{"formula": "Ga transport along the (10-12)/[1-210] symmetric tilt grain boundary in hexagonal close-packed Ru", "xc": "r2SCAN", "remark": "this method missed its lab check", "migration barrier of the pair of substitutional Ga and a vacancy on Ru sites (along [1-210]) [eV]": 2.25, "migration barrier of the pair of substitutional Ga and a vacancy on Ru sites (along [10-1-1]) [eV]": 2.67, "migration barrier of the Ga interstitial or interstitialcy (along [1-210]) [eV]": 0.77}